| compound | space group | functional | remark | hole mass (harmonic mean over directions) [m_e] |
|---|---|---|---|---|
| triclinic C₃₂H₂₂Br₂O₂ | P1̄ | SCAN | doubtful | 1.453 |